First-principles data

[DFT-r2SCAN] MgS2 (Pa-3): volume = 18.9 Å³/atom